formula & case & method & remark & adsorption energy before reaction (negative if bound) [eV] \\
\hline
β-Si3N4(0001) with 6.0 NH2 and 6.0 NH per nm² & reaction N-SiH2(NHtBu)* + H → N-SiH2* + tBuNH2 (ligand's removal by a hydrogen atom; following N-H* + SiH2(NHtBu)2 → N-SiH2(NHtBu)* + tBuNH2; the grafted Si is bonded to one NH of the surface), 1.50 nm² cell & rev-vdW-DF2//r2SCAN+rVV10 & not checked against measurements; no other adsorption site was searched & -0.15 \\